Computed values

* strontium fluorapatite (S-FAP), O 1s core level, reference: IrO2, in space group 136: DFT-r2SCAN binding energy relative to the valence band maximum 528.93 eV, core-electron binding energy shift (ΔCEBE) -1.07 eV, initial-state core-level shift -3.87 eV, core-level shift due to final-state effects 2.80 eV